First-principles data

When the adsorbed product of the step Et* → CH2=CH2* + H* (earlier: Et is adsorbed alone) on bare Al(111) surface (coverage 0.91 × 10¹⁴ cm⁻²) is calculated with r2SCAN on r2SCAN+rVV10 geometries (remark: the product may have lower forms), the work function of the adsorbate-covered surface is 4.11 eV.
When the adsorbed product of the step SiH2Cl* → SiH2* + Cl* (earlier: SiH2Cl2 dissociates at its bond to Cl) on bare Co(0001) surface (coverage 1.19 × 10¹⁴ cm⁻²) is calculated with r2SCAN on r2SCAN+rVV10 geometries (remark: the product may have lower forms), the work function of the adsorbate-covered surface is 4.69 eV.